DFT results

Crystal & Case & Method & Remark & log10(net TOF / s⁻¹) at 150 °C, without competing reactions & log10(net TOF / s⁻¹) at 250 °C, without competing reactions & log10(net TOF / s⁻¹) at 350 °C, without competing reactions \\
\hline
a-SiO2 with a surface OH coverage of 4.1 per nm² & reaction Ru(chd)(CO)3 → Ru(chd)(CO)2* + CO (Ru(chd)(CO)3 = tricarbonyl(1,3-cyclohexadiene)ruthenium) at a full inhibitor layer of acetic acid (bound by AcOH + OH* → C2H3O2* + H2O; 3.4 per nm²), less one molecule per cell,, supercell area 1.45 nm², p_gas = 10 Pa & transition-state theory on r²SCAN+rVV10 & not checked against measurements; one patch of a glass that a learned potential made; the slab has a lower form; with estimated vibrations & -11.9 & -9.6 & -8.1 \\